Computed values

Within r2SCAN, a neutral Sn vacancy in SnGeSi2O8 (P-4) (48-atom cell) is found to have a mean outward relaxation of the nearest neighbours around the defect of -0.365 Å and a maximum host-atom displacement of 0.982 Å.